Calculated properties

| compound | symmetry | case | experimental value | method | remark | result |
|---|---|---|---|---|---|---|
| BaCuO₂ | Cmmm | - | - | MACE-MPA-0 (machine-learned potential) | - | largest normal-mode wavenumber at the simulation cell's Brillouin-zone center 400.3 cm^-1 |
| Cd₃HgTe₄ | P3m1 | - | Cd0.75Hg0.25Te (alloy, F-43m): optical gap = 1.15 eV (film, electrodeposited as x = 0.72, annealed at 300 C with Hg loss, optical absorption) | RS-DDH | - | calculated lowest direct bandgap 0.866 eV |
| TiNbVBi | I4/mmm | -0.5% biaxial strain in the (100) plane | - | DFT-LDA | - | electronic DOS in a window of about ±0.2 eV centered on the Fermi energy 0.818 states/eV per atom |
| Mg₂Y₂LuIn | P3̄m1 | +1.5% biaxial strain in the (0001) plane, other dimensions held | - | GGA-PBEsol | without LO-TO splitting | highest optical phonon frequency at Γ 238 cm^-1 |
| Li₂Na₂SeTe | P4mm | - | - | DFT-LDA | - | min. optical phonon freq. at Γ (imag. as negative) -132.3 cm^-1 |
| Ba₂SrAl₂O₆ | C2/m | - | - | r²SCAN | without LO-TO splitting | highest optical phonon frequency at Γ 924 cm^-1 |
| MnAl5 | P-62m | +1.5% biaxial strain in the (0001) plane | - | vdW-DF3-opt1 | - | mean biaxial stress (tension positive) 3.678 GPa |
| Ag₂In₂S₃Se | C2 | - | - | r²SCAN | - | harmonic mean of the directional hole effective masses 0.308 m₀ |